DFT results

| crystal | symmetry | case | method | remark | result |
|---|---|---|---|---|---|
| monoclinic CaHfH$_6$ | C2/m, monoclinic | using the SrHfH$_6$ cell parameters | DFT-LDA | doubtful | DOS near E$_F$ (about ±0.2 eV) 0.024 states/eV per atom |
| tetragonal MnFeO$_2$ | I4$_1$/amd, tetragonal | - | GGA-PBEsol | - | computed band-gap energy 0.00 eV |
| MoW2 | Fmmm | - | LAK | doubtful | avg. Fermi velocity v$_F$ 8.092 10⁵ m/s |
| orthorhombic Ag$_3$Cu$_3$Sn$_2$ | Pmm2, orthorhombic | - | GGA-PBEsol | - | longest Sn–X distance (X = first-shell neighbor) 3.006 Å |